Calculated properties

the AlSb(110) (F-43m)/LiI(100) (Fm-3m) heterointerface was studied in r2SCAN+rVV10 with HSE06 band edges, where its valence band offset of AlSb with respect to LiI equals 2.62 eV and its conduction band offset of AlSb with respect to LiI equals -0.791 eV. Within r2SCAN+rVV10, the Al(110) (Fm-3m)/MoN(10-10) (P6_3mc) interface, coincidence cell 3 is found to have a W_sep of 2.63 J/m2, a closest atomic contact across the interface of 1.82 Å and a ΔΦ (Al relative to MoN) of -0.365 eV. Within HSE06 + spin-orbit coupling, the junction between CdS and Zn0.75Cd0.25Se0.875Te0.125 (substrate: InP(001)) is found to have a conduction band offset of Zn0.75Cd0.25Se0.875Te0.125 with respect to CdS of 0.409 eV, a valence band offset of CdS with respect to Zn0.75Cd0.25Se0.875Te0.125 of -0.798 eV, a theoretical band gap of CdS of 2.09 eV and a theoretical band gap of Zn0.75Cd0.25Se0.875Te0.125 of 1.70 eV. the SiGe(110) (F-43m)/GaAs(110) (F-43m) interface was studied in r2SCAN+rVV10, where its W_sep equals 2.30 J/m2, its closest atomic contact across the interface equals 2.39 Å and its interface dipole (ID) equals 0.239 eV. the junction between In0.5Ga0.5As0.3125Sb0.6875 and Al0.8125Ga0.1875Sb (substrate: GaSb(001)) was studied in HSE06 + spin-orbit coupling, where its conduction band offset of Al0.8125Ga0.1875Sb with respect to In0.5Ga0.5As0.3125Sb0.6875 equals 0.834 eV, its valence band offset of In0.5Ga0.5As0.3125Sb0.6875 with respect to Al0.8125Ga0.1875Sb equals 0.302 eV, its theoretical band gap of In0.5Ga0.5As0.3125Sb0.6875 equals 0.235 eV and its theoretical band gap of Al0.8125Ga0.1875Sb equals 1.37 eV. the junction between Ge and GaP0.6875Sb0.3125 (substrate: Ge(110)) was studied in HSE06 + spin-orbit coupling (remark: this method failed a lab check: barrier for electrons), where its conduction band offset of GaP0.6875Sb0.3125 with respect to Ge equals 0.345 eV. Within r2SCAN+rVV10, F-43m AlSb(110) on I-42d CuInS2(110) is found to have a W_sep of 0.745 J/m2, a closest atomic contact across the interface of 2.29 Å and an interface dipole (ID) of -0.411 eV. Within HSE06 hybrid DFT, triclinic Sn5O2(PO4)2 in P-1, #2 is found to have a theoretical energy band gap of 3.54 eV. the SrWO4(112) (I4_1/a)/Ge(111) (Fd-3m) interface, coincidence cell 2 was studied in r2SCAN+rVV10, where its W_sep equals 0.854 J/m2, its closest atomic contact across the interface equals 1.90 Å and its interface dipole (ID) equals -0.767 eV. Within r2SCAN+rVV10 with HSE06 band edges, the MgMoN2(0001) (P6_3/mmc)/MgF2(110) (P4_2/mnm) heterointerface is found to have a valence band offset of MgMoN2 with respect to MgF2 of 8.23 eV and a conduction band offset of MgMoN2 with respect to MgF2 of -0.127 eV. Within r2SCAN+rVV10, the Cr3C2(001) (Pnma)/GaP(100) (F-43m) interface is found to have a closest atomic contact across the interface of 2.24 Å and an interface dipole (ID) of -1.34 eV. Within r2SCAN+rVV10, the SrHCl(001) (P4/nmm)/SrTiO3(100) (Pm-3m) interface is found to have a W_sep of 0.631 J/m2, a closest atomic contact across the interface of 2.65 Å and an interface dipole (ID) of -0.654 eV.